Simulation summary

We ran PBE on Ga8P7Sb (Cm, monoclinic) and found that its formation energy from the elements is -0.3 eV atom⁻¹. We ran r2SCAN on Zr2TaNb5N5 (Pmm2, orthorhombic) and found that its D(E) averaged from about 0.4 eV below to about 0.4 eV above E_F is 0.551 states/eV per atom. When the (11-20) facet of wurtzite AlP (P6_3mc, hexagonal) (15.5 Å thin film) is calculated with LDA (remark: doubtful: it includes the strain energy of another functional's geometry), the surface energy is 1.0 J m⁻². When Zn substituting for Ga (site 2 of 4) in Ga4Se3S (P3m1) (1 in 16) is calculated with PBE+D3(BJ) (remark: doubtful), the ΔE_sub is 0.6 eV. We ran PBEsol on Na2PtH6 (Fm-3m, cubic) and found that its mean atomic volume is 10 Å³ per atom. We ran PBEsol on In2GaAl3N6 (Cm, monoclinic) and found that its unit-cell edge length a is 12.02 angstrom, its b lattice parameter is 3.246 angstrom and its c is 7.715 angstrom. When NaC (I4_1/acd, tetragonal) is calculated with LDA (remark: doubtful: it includes the strain energy of another functional's geometry), the formation energy from the elements is 0.4 eV atom⁻¹. In experiments on it, the formation enthalpy is 17.18 kJ/mol for Na2C2 (298 K). When a neutral Al vacancy in GaAlP2 (R3m, rhombohedral) (28-site supercell) is calculated with PBE (remark: doubtful: the moment doesn't fit the electron count, so bands are partly filled on this k-mesh), the cell spin magnetic moment is 1.669 Bohr magnetons and the maximum local spin moment is 0.470 Bohr magnetons. When the (001) facet of NaPF6 (Fm-3m, cubic) (7.8 Å thin film) is calculated with PBE+D3(BJ), the computed E_g is 7.2 eV. When B2 AuMg (Pm-3m) is calculated with PBEsol, the D(E) averaged from about 0.2 eV below to about 0.2 eV above E_F is 0.271 states/eV per atom and the average Fermi velocity is 13.05 10⁵ m/s. We ran PBEsol on a neutral O vacancy (next to 3 Mg and 1 Zn) in MgCaZnO3 (P3m1) (24-atom cell, from the pure elements) and found that its E_f is 5.3 eV. When Fe2OSe (Cmmm, orthorhombic) is calculated with PBEsol, the unit-cell edge length a is 5.423 angstrom, the b lattice parameter is 5.439 angstrom and the c is 3.574 angstrom.